DFT results

According to r²SCANh, OsSn7Ga16O32 (Cm) has a formation energy from the elements of -1.74 eV per atom.
According to r²SCAN+rVV10, Pb3GeO5 (P2_1) has a formation energy from the elements of -1.50 eV per atom.
According to r²SCAN, W (Im-3m) has a formation energy from the elements of 0.00 eV per atom.
At the r²SCAN+rVV10 level, ruarsite (RuAsS) (P2_1/c) shows a formation energy from the elements of -0.63 eV per atom.
According to vdW-DF3-opt2, Pd2Se3 (Pmmn) has a formation energy from the elements of -0.25 eV per atom.
At the r²SCAN level, GaCrV6 (Pm-3) shows a formation energy from the elements of -0.11 eV per atom.
According to r²SCAN+U, VP2O7 (C2/c) has a formation energy from the elements of -2.44 eV per atom.
According to r²SCAN+rVV10, Sn2AgSe3 (Immm) has a formation energy from the elements of -0.37 eV per atom.
At the r²SCAN+rVV10 level, ScAsO3 (R3m) shows a formation energy from the elements of -2.57 eV per atom.
According to r²SCAN, HeLa16 (P3m1) (no spin) has a formation energy from the elements of 0.07 eV per atom.
According to PBEsol, PdNb2Se6 (C2/m) has a formation energy from the elements of -0.73 eV per atom.
According to r²SCAN, Al3PtLu3Ge2 (P-62m) has a formation energy from the elements of -0.94 eV per atom.
At the r²SCAN level, CaPt4Si2 (P42/mnm) shows a formation energy from the elements of -0.92 eV per atom.
According to HSE06, Ag2GeS3 (Cmc21) has a formation energy from the elements of -0.31 eV per atom. As measured, it has a formation enthalpy of -198 kJ/mol (298 K, EMF).
At the r²SCAN+rVV10 level, HgMg2S3 (Fdd2) shows a formation energy from the elements of -1.16 eV per atom.
At the r²SCAN level, CuPdS2 (Pmna) shows a formation energy from the elements of -0.34 eV per atom.